DFT results

formula & space group & system & theory & remark & result \\
\hline
CuAl2 & I4/mcm & isolated 3.11 nm thick (110) slab, 29 atomic layers, both faces Al-terminated and cut 1.35 Å above the next Al layer, with 4.9 N atoms/nm² adsorbed in an ordered layer on the top face, 300 K, current along [001], by projection on atomic spheres & r²SCAN & - & relative contribution of adsorbed nitrogen to the ballistic conductance 2.1 %; G_layer/G_total (ballistic, layer 1 from the top, Al) 2.3 %; G_layer/G_total (ballistic, layer 2 from the top, Al) 0.7 %; G_layer/G_total (ballistic, layer 3 from the top, Cu) 6.3 %; G_layer/G_total (ballistic, layer 4 from the top, Al) 1.5 %; G_layer/G_total (ballistic, layer 5 from the top, Al) 2.8 % \\
Co & Fm-3m & free-standing 2.94 nm thick (100) film, 17 atomic layers, 300 K, current along [011], by projection on atomic spheres & GGA-PBEsol & a lower magnetic state may have been missed & fraction of the ballistic conductance carried by layer 7 from the top 6.1 %; fraction of the ballistic conductance carried by layer 8 from the top 6.0 %; fraction of the ballistic conductance carried by layer 9 from the top 6.0 % \\
Al2Sc & Fd-3m & freestanding [110]-oriented nanowire, 0.95 nm in diameter,, 21 atoms per repeat, as Al14Sc7, 300 K, current along the wire, by projection on atomic spheres & r²SCAN & magnetic here, unlike the bulk, perhaps spuriously; another spin state competes & fraction of the ballistic conductance carried by undercoordinated atoms 82.0 % \\
Ru & P63/mmc & isolated 1.17 nm thick (10-10) slab, 10 atomic layers, both faces Ru-terminated and cut 0.78 Å above the next layer, with 8.7 H atoms/nm² adsorbed in an ordered layer on the top face, 300 K, current along [1-210], by projection on atomic spheres & r²SCAN & magnetic here, unlike the bulk, perhaps spuriously; functionals differ widely on its moments & relative contribution of adsorbed hydrogen to the ballistic conductance 0.2 %; fraction of the ballistic conductance carried by layer 1 from the top 13.9 %; fraction of the ballistic conductance carried by layer 2 from the top 12.1 %; fraction of the ballistic conductance carried by layer 3 from the top 9.3 %; fraction of the ballistic conductance carried by layer 4 from the top 7.5 %; fraction of the ballistic conductance carried by layer 5 from the top 8.7 % \\
NbAs & I41md & free-standing 1.13 nm thick (112) film, 10 atomic layers, unlike faces with the top one Nb-terminated, with 3.2 Cl atoms/nm² adsorbed in an ordered layer on the top face, 300 K, current along [1-10], by projection on atomic spheres & r²SCAN & magnetic here, unlike the bulk, perhaps spuriously; functionals differ widely on its moments; very sensitive to the Fermi level & relative contribution of adsorbed chlorine to the ballistic conductance 1.0 %; G_layer/G_total (ballistic, layer 1 from the top, Nb) 33.1 %; G_layer/G_total (ballistic, layer 2 from the top, As) 4.3 %; G_layer/G_total (ballistic, layer 3 from the top, Nb) 10.3 %; G_layer/G_total (ballistic, layer 4 from the top, As) 1.1 %; G_layer/G_total (ballistic, layer 5 from the top, Nb) 8.4 % \\
PdSi & Pnma & isolated 1.68 nm thick (100) slab, 24 atomic layers, both faces Si-terminated and cut 0.97 Å above the next Pd layer, 300 K, current along [010], by projection on atomic spheres & r²SCAN & - & G_layer/G_total (ballistic, layer 7 from the top, Pd) 5.8 %; G_layer/G_total (ballistic, layer 8 from the top, Si) 1.9 %; G_layer/G_total (ballistic, layer 9 from the top, Si) 2.0 %; G_layer/G_total (ballistic, layer 10 from the top, Pd) 5.2 %; G_layer/G_total (ballistic, layer 11 from the top, Pd) 5.0 %; G_layer/G_total (ballistic, layer 12 from the top, Si) 2.1 % \\
Ir & Fm-3m & isolated 5.01 nm thick (100) slab, 26 atomic layers, 300 K, current along [011], by projection on atomic spheres & r²SCAN & - & fraction of the ballistic conductance carried by layer 7 from the top 3.9 %; fraction of the ballistic conductance carried by layer 8 from the top 3.9 %; fraction of the ballistic conductance carried by layer 9 from the top 3.8 %; fraction of the ballistic conductance carried by layer 10 from the top 3.8 %; fraction of the ballistic conductance carried by layer 11 from the top 3.9 %; fraction of the ballistic conductance carried by layer 12 from the top 3.9 % \\
W & Im-3m & isolated 1.12 nm thick (110) slab, 5 atomic layers, with 7 F atoms/nm² adsorbed in an ordered layer on the top face, 300 K, current along [1-1-1], by projection on atomic spheres & r²SCAN & - & relative contribution of adsorbed fluorine to the ballistic conductance 1.9 %; fraction of the ballistic conductance carried by layer 1 from the top 27.2 %; fraction of the ballistic conductance carried by layer 2 from the top 14.1 %; fraction of the ballistic conductance carried by layer 3 from the top 13.8 %; fraction of the ballistic conductance carried by layer 4 from the top 13.5 %; fraction of the ballistic conductance carried by layer 5 from the top 29.5 % \\